First-principles data

compound	case	functional	remark	result
the reaction SiClOH* → SiOH* + Cl* on Ru/Si-terminated CsCl-type RuSi(110)	-	rev-vdW-DF2	this method missed its lab check	activation barrier from the adsorbed reactant 0.56 eV
vacancy of oxygen at the 180-degree domain wall on (010) in polar orthorhombic (Pca21) HfO2	tetragonal mode preserved across the wall, polar layers in registry, charge state +2, defect at (0.25, 0.75, 0.25) in the nonpolar parent cell, 3-fold coordinated O site, one defect per 53 Å² of wall, wall motion with O remaining inside its cation tetrahedron	LDA on r2SCAN+rVV10 geometries	not checked against measurements	barrier for the same area of wall without the defect 0.191 eV
Mg at the (10-11)[1-210] symmetric tilt grain boundary in hcp Ru	one solute atom per 0.66 nm²	r²SCAN	only its sign was checked against measurements	Rice-Wang change in the work of separation per solute atom (negative if embrittling) (solute at its most stable site on either fracture surface) -1.57 eV; change in the work of separation per area (solute at its most stable site on either fracture surface) -0.38 J/m²
gas-phase dissociative electron attachment e⁻ + HfF(NMe2)3 → HfF(NMe2)2 + NMe2⁻	-	ωB97M-V//ωB97X-D3(BJ)	not checked against measurements	thermochemical threshold energy at 0 K 3.65 eV